DFT results

formula & case & theory & density of states within about 0.2 eV of the Fermi energy [states/eV per atom] \\
\hline
NbSnS₄ & ultrathin sheet & r²SCAN & 0.436 \\